Q: What does RPBE on r2SCAN geometries give for Ge migration by the vacancy mechanism in TiAl3 (I4/mmm) (on Al's site, paired with a vacancy of Al, rich limits set by the pure elements or spontaneous vacancies, ignoring other compounds) (remark: the same calculation in r2SCAN missed its lab check; an upper bound; diffusion in real samples may be far faster)?
A: The activation energy of diffusion with equilibrium vacancies (Ti-rich) is 2.57 eV and the activation energy of diffusion with equilibrium vacancies (Al-rich) is 3.09 eV.

Q: What does RPBE on r2SCAN geometries give for vacancy-assisted ruthenium migration in tetragonal TiTaN2 (No. 141) (ordered compound, not a random alloy, X_N–V_N pair (X = migrating atom)) (remark: the same calculation in r2SCAN missed its lab check; diffusion in real samples may be far faster)?
A: The activation energy of diffusion with equilibrium vacancies (against N2) is 2.83 eV.

Task: estimate the r²SCAN result for vacancy-assisted nickel migration in cubic RuAl (ruthenium aluminide) (No. 221) (Al sublattice, paired with V_Al, rich limits at the elemental references or the onset of spontaneous vacancy formation, other compounds not considered) (remark: this method missed its lab check; a lower, disordered structure isn't counted; an upper bound; the vacancy wasn't relaxed in its final electronic state; diffusion in real samples may be far faster).
Answer: activation energy of diffusion with equilibrium vacancies (Ru-rich) 5.62 eV and activation energy of diffusion with equilibrium vacancies (Al-rich) 7.05 eV

Q: What does RPBE on r2SCAN geometries give for vacancy-assisted magnesium migration in hexagonal WC (tungsten carbide) (No. 187) (W sublattice, paired with V_W, rich limits at the elemental references or the onset of spontaneous vacancy formation, other compounds not considered) (remark: the same calculation in r2SCAN missed its lab check; may not be converged with the cell's size; diffusion in real samples may be far faster)?
A: The activation energy of diffusion with equilibrium vacancies (W-rich) is 8.78 eV and the activation energy of diffusion with equilibrium vacancies (C-rich) is 8.37 eV.

Task: estimate the optB86b-vdW on r2SCAN geometries result for vacancy-assisted cobalt migration in hexagonal Ti3SiC2 (titanium silicon carbide) (No. 194) (substitutional on the Si site, paired with V_Si) (remark: the same calculation in r2SCAN missed its lab check; a lower path may be missing; diffusion in real samples may be far faster).
Answer: activation energy of diffusion with equilibrium vacancies (against bulk Si) 3.03 eV

Task: estimate the optB86b-vdW on r2SCAN geometries result for vacancy-assisted silicon migration in hexagonal NbN (niobium nitride) (No. 187) (Nb sublattice, paired with V_Nb, rich limits at the elemental references or the onset of spontaneous vacancy formation, other compounds not considered) (remark: the same calculation in r2SCAN missed its lab check; diffusion in real samples may be far faster).
Answer: activation energy of diffusion with equilibrium vacancies (Nb-rich) 5.80 eV and activation energy of diffusion with equilibrium vacancies (N-rich) 3.13 eV

Q: What does RPBE on r2SCAN geometries give for vacancy-assisted copper migration in cubic W (tungsten) (No. 223) (substitutional on the W site, paired with V_W) (remark: the same calculation in r2SCAN missed its lab check on differences between solutes)?
A: The activation energy of diffusion with equilibrium vacancies is 6.17 eV and the activation energy of diffusion at a fixed vacancy concentration is 2.70 eV.

Q: What does optB86b-vdW on r2SCAN geometries give for vacancy-assisted aluminum migration in cubic TaC (tantalum carbide) (No. 225) (Ta sublattice, paired with V_Ta, rich limits at the elemental references or the onset of spontaneous vacancy formation, other compounds not considered) (remark: the same calculation in r2SCAN missed its lab check; diffusion in real samples may be far faster)?
A: The activation energy of diffusion with equilibrium vacancies (Ta-rich) is 8.22 eV and the activation energy of diffusion with equilibrium vacancies (C-rich) is 7.62 eV.

Q: What does optB86b-vdW on r2SCAN geometries give for molybdenum diffusion via vacancies in hexagonal MoC (molybdenum monocarbide) (No. 187) (self-diffusion, chemical potentials bounded by the elemental phases or spontaneous vacancy formation, competing compounds not considered) (remark: the same calculation in r2SCAN missed its lab check; diffusion in real samples may be far faster)?
A: The activation energy of diffusion with equilibrium vacancies (Mo-rich) is 9.25 eV and the activation energy of diffusion with equilibrium vacancies (C-rich) is 8.80 eV.

Task: estimate the PBEsol on r2SCAN geometries result for vacancy-assisted nickel migration in cubic HfN (hafnium nitride) (No. 225) (Hf sublattice, paired with V_Hf, rich limits at the elemental references or the onset of spontaneous vacancy formation, other compounds not considered) (remark: the same calculation in r2SCAN missed its lab check; diffusion in real samples may be far faster).
Answer: activation energy of diffusion with equilibrium vacancies (Hf-rich) 4.82 eV and activation energy of diffusion with equilibrium vacancies (N-rich) 2.93 eV

Task: estimate the optB86b-vdW on r2SCAN geometries result for vacancy-assisted silicon migration in cubic Mo (molybdenum) (No. 229) (substitutional on the Mo site, paired with V_Mo) (remark: the same calculation in r2SCAN missed its lab check on differences between solutes).
Answer: activation energy of diffusion with equilibrium vacancies 4.00 eV and activation energy of diffusion at a fixed vacancy concentration 1.10 eV

Task: estimate the r²SCAN result for vacancy-assisted titanium migration in trigonal W2C (ditungsten carbide) (No. 162) (W sublattice, paired with V_W, rich limits at the elemental references or the onset of spontaneous vacancy formation, other compounds not considered) (remark: this method missed its lab check; diffusion in real samples may be far faster).
Answer: activation energy of diffusion with equilibrium vacancies (W-rich) 4.44 eV and activation energy of diffusion with equilibrium vacancies (C-rich) 4.40 eV

Q: What does r²SCAN give for vacancy-assisted aluminum migration in hexagonal Os (osmium) (No. 194) (substitutional on the Os site, paired with V_Os) (remark: this method missed its lab check on differences between solutes)?
A: The activation energy of diffusion with equilibrium vacancies is 5.94 eV and the activation energy of diffusion at a fixed vacancy concentration is 2.67 eV.

Q: What does optB86b-vdW on r2SCAN geometries give for vacancy-assisted iron migration in cubic NiAl (nickel monoaluminide) (No. 221) (Al sublattice, paired with V_Al, rich limits at the elemental references or the onset of spontaneous vacancy formation, other compounds not considered) (remark: the same calculation in r2SCAN missed its lab check; diffusion in real samples may be far faster)?
A: The activation energy of diffusion with equilibrium vacancies (Ni-rich) is 3.00 eV and the activation energy of diffusion with equilibrium vacancies (Al-rich) is 4.06 eV.

Task: estimate the RPBE on r2SCAN geometries result for Na migration by the vacancy mechanism in Ir (Fm-3m) (on Ir's site, paired with a vacancy of Ir) (remark: the same calculation in r2SCAN missed its lab check on differences between solutes).
Answer: activation energy of diffusion with equilibrium vacancies 3.72 eV and activation energy of diffusion at a fixed vacancy concentration 2.24 eV

Task: estimate the r²SCAN result for vacancy-assisted ruthenium migration in cubic Ta (tantalum) (No. 229) (substitutional on the Ta site, paired with V_Ta) (remark: this method missed its lab check on differences between solutes).
Answer: activation energy of diffusion with equilibrium vacancies 4.88 eV and activation energy of diffusion at a fixed vacancy concentration 1.72 eV